HSE06 gives RuWO4 (space group I41md, #109) a ΔH_f of -1.6 eV/atom.
LAK gives TiRuNi2 (space group P4/mmm) a ΔH_f of -0.3 eV/atom.